Calculated properties

When a surface Pt atom (bonded to 9 Pt, and to Cl of the adsorbate; 0.1 Å above the adsorbate-free surface's top heavy atom) beside intact adsorbed MoO2Cl2 on uncovered (111) face of platinum (adsorbed at an areal density of 0.94/nm²) is calculated with r2SCAN on r2SCAN+rVV10 geometries (remark: partly dissociated, with a bond stretched by over 18%), the ground-state partial charge on Pt from Bader analysis is 0.11 e and the net Bader charge of the core-ionized platinum atom, core-hole charge included is 0.13 e.